Calculated properties

According to DFT-r2SCAN, an O atom (bonded to 1 Ga and 3 Zn at 1.90 to 2.03 Å) in amorphous ternary oxide containing gallium and zinc in a mole ratio of 1 to 5 (non-defective cell, melt-quench realization 6) (remark: such values missed their lab check; a learned potential made the glass) has a quadrupole coupling C_Q of ¹⁷O of 1.84 MHz and a field-gradient asymmetry η of 0.87. According to HSE06 on r2SCAN geometries, an O atom (bonded to 4 In; 2.78 Å from the defect) at an O vacancy holding two H (charge 0; as two H on metals; the missing O was bonded to 2 In and 1 Zn; nearest metals Zn at 1.9 Å, In at 2.2 Å, In at 2.4 Å, Zn at 3.2 Å and In at 3.4 Å) in amorphous ternary oxide containing indium and zinc in a mole ratio of 5 to 1 (remark: such values missed their lab check; a learned potential made the glass; the structure isn't a minimum in HSE06) has a quadrupole coupling C_Q of ¹⁷O of 1.79 MHz. According to DFT-r2SCAN, an O atom (bonded to 1 In and 2 Ga at 1.89 to 2.17 Å) in amorphous ternary oxide containing indium and gallium in a mole ratio of 1 to 5 (non-defective cell, melt-quench realization 4) (remark: such values missed their lab check; a learned potential made the glass) has a quadrupole coupling C_Q of ¹⁷O of 3.82 MHz and a field-gradient asymmetry η of 0.15. At the LAK on r2SCAN geometries level, an O atom (bonded to 2 In and 2 Zn; 2.32 Å from the defect) at interstitial H (charge -1; as a hydroxyl; nearest metals Zn at 2.3 Å, Zn at 2.3 Å, Zn at 2.6 Å, In at 2.6 Å and In at 2.6 Å) in amorphous In-Zn oxide (In:Zn = 1:5) (remark: such values missed their lab check; a learned potential made the glass; metals trap two of the electrons, and in HSE06 such forms are almost never as stable as charge +1) shows a quadrupole coupling C_Q of ¹⁷O of 2.09 MHz. At the DFT-r2SCAN level, an O atom (bonded to 1 In, 1 Ga and 1 Zn; 2.83 Å from the defect) (the lower in coupling of 2 such) at an O vacancy holding two H (charge 0; as two H on metals; the missing O was bonded to 3 In and 1 Ga; nearest metals Ga at 1.9 Å, In at 2.3 Å, In at 2.4 Å, In at 2.8 Å and Zn at 3.3 Å) in underdense amorphous InGaZnO<sub>4</sub> of density 5.53 g/cm³ (remark: such values missed their lab check; a learned potential made the glass; includes a lasting rearrangement of the glass; the sign means little, as η is near 1) shows a quadrupole coupling C_Q of ¹⁷O of -4.83 MHz and a field-gradient asymmetry η of 0.96. According to LAK on r2SCAN geometries, an O atom (bonded to 2 In and 1 Ga; 2.63 Å from the defect) at an O vacancy holding one H (charge +1; as H on metal; the missing O was bonded to 4 In; nearest metals In at 2.0 Å, In at 2.3 Å, In at 2.4 Å, In at 2.5 Å and In at 3.3 Å) in amorphous ternary oxide containing indium and gallium in a mole ratio of 2 to 1 (remark: such values missed their lab check; a learned potential made the glass; includes a lasting rearrangement of the glass) has a quadrupole coupling C_Q of ¹⁷O of 4.15 MHz. According to HSE06 on r2SCAN geometries, an O atom (bonded to 2 In and 1 Ga; 3.26 Å from the defect) at interstitial H (charge +1; as a hydroxyl; nearest metals In at 2.6 Å, In at 2.6 Å, In at 2.6 Å, In at 2.8 Å and In at 3.2 Å) in amorphous ternary oxide containing indium and gallium in a mole ratio of 3 to 1 (remark: such values missed their lab check; a learned potential made the glass; includes a lasting rearrangement of the glass) has a quadrupole coupling C_Q of ¹⁷O of 5.87 MHz. At the HSE06 on r2SCAN geometries level, an O atom (bonded to 1 In, 1 Ga and 1 Zn; 2.79 Å from the defect) at interstitial H (charge -1; as H on metal; nearest metals Ga at 1.6 Å, In at 2.6 Å, Ga at 2.7 Å, Zn at 2.7 Å and Ga at 2.8 Å) in amorphous In-Ga-Zn oxide (In:Ga:Zn = 2:1:1) (remark: such values missed their lab check; a learned potential made the glass; usually not the lowest form at this charge) shows a quadrupole coupling C_Q of ¹⁷O of 5.81 MHz.